| compound | symmetry | system | theory | remark | result |
|---|---|---|---|---|---|
| Al5W | P6322 | 0.2 at.% W-rich | r²SCAN + transition-state theory with r²SCAN vibrations | this method missed its lab check on diffusion in compounds; a lower path may exist | Arrhenius activation energy at 300 °C of the net-transport (not tracer) diffusivity of Al (along c) 2.03 eV; log10 of the net-transport (not tracer) diffusivity of Al in cm²/s at 100 °C (along c) -29.1; log10 of the net-transport (not tracer) diffusivity of Al in cm²/s at 300 °C (along c) -19.6; log10 of the net-transport (not tracer) diffusivity of Al in cm²/s at 400 °C (along c) -16.9; prefactor of the net-transport (not tracer) diffusivity of Al (along c) 0.02 cm²/s; activation volume of the net-transport (not tracer) diffusivity of Al (along c) 0.93 atomic volumes |
| free pair of neutral manganese and lanthanum atoms | - | collision: head-on, energy: CM frame, electronic state: lowest found | scalar-relativistic ωB97M-V | not checked against measurements | distance of closest approach (at 1000 eV) 0.619 Å; distance of closest approach (at 3000 eV) 0.4455 Å |